Calculated properties

We ran ωB97X-D3(BJ) on gaseous Ru(acac)2(CO)⁻ (doublet, anion of: bis(acetylacetonato)(carbonyl)ruthenium) and found that its highest Hirshfeld spin population on one acetylacetonato ligand is 0.07 and its Hirshfeld spin population on the carbonyl ligand is 0.01.